{"compound": "SrGd2O4", "space_group": "No. 62", "method": "r2SCAN meta-GGA", "remark": "without LO-TO splitting", "highest-frequency Γ mode without LO–TO splitting [cm^-1]": 601}